DFT results

| Formula | Space group | Method | Remark | Net moment [μB per atom] |
|---|---|---|---|---|
| rubidium fluoride (RbF) | Cmcm | r²SCAN | - | 0.00 |
| LaIrS₃ | Pnma | r²SCAN+rVV10 | - | 0.00 |
| CsBAsO₄F | P2₁3 | HSEsol | - | 0.00 |
| ordered AlGe₀.₅Si₀.₅Te₃ | Cm | r²SCAN+rVV10 | - | 0.00 |
| Sr₃ZrSe₅ | C2/m | r²SCAN | - | 0.00 |
| Hf6MnTe2 | P-62m | r²SCAN | - | 0.24 |
| CoPd₂In₃ | P3̄m1 | GGA-PBEsol | the magnetic order is undecided | 0.00 |
| sodium tetratungstate (Na₂W₄O₁₃) | P1̄ | HSEsol | - | 0.00 |
| Ni(SH)Br | Pmn21 | r²SCAN+rVV10 | - | 0.00 |
| mercury titanate (HgTiO₃) | R3̄ | r²SCAN+U | - | 0.00 |
| In₂Hf₂(Se₂)(P₂Se₆)Se₄ | P1̄ | r²SCAN | - | 0.00 |
| ZrRh₄Ir | F4̄3m | r²SCAN | - | 0.00 |
| CuMoS2 | P-3 | r²SCAN+rVV10 | - | 0.00 |
| Ti₆S | Cmcm | r²SCAN | - | 0.00 |
| AgScIr₂O₆ | P1̄ | r²SCAN | the magnetic order is undecided | 0.04 |
| rutile manganese(IV) oxide | - | r²SCAN+U | - | 0.00 |
| BiTi2O6 | P-62m | r²SCAN+rVV10 | - | 0.10 |
| Ag₂Be₂SnS₅ | C2 | r²SCAN+rVV10 | - | 0.00 |
| BaMnSc₂S₅ | Pmc2₁ | r²SCAN | - | 0.00 |
| Ni₄Pd₆H | Cmmm | r²SCAN | - | 0.46 |
| C2A (Ca₂Al₂O₅) | Ima2 | r²SCAN | - | 0.00 |
| SrLaCuN₂ | Pnma | r²SCAN | - | 0.00 |
| Na₄Mn₂Sc₃RhO₁₀ | P3m1 | HSE | - | 0.00 |
| Cu₅RuO₄ | P2/m | r²SCAN | the magnetic order is undecided | 0.00 |
| Al₂ZrN₃ | R3m | r²SCAN | - | 0.00 |
| P₁₂O₂₅ | P2₁/m | r²SCAN+rVV10 | - | 0.00 |
| NbPTe₃Se | P4/nmm | r²SCAN+rVV10 | the magnetic order is undecided | 0.02 |
| Eu3Cu2Se4 | P-1 | HSE | the magnetic order is undecided | 1.53 |
| Sc₃B | Pnma | r²SCAN | - | 0.49 |
| Ruddlesden–Popper Sr₃V₂O₇ | - | r²SCAN+U | the magnetic order is undecided | 0.00 |
| V₂O | C2/m | r²SCAN | - | 0.00 |
| Mg₄Co₈Si₁₆O₃₉ClF₉ | P1 | r²SCAN+U+rVV10 | the magnetic order is undecided | 0.31 |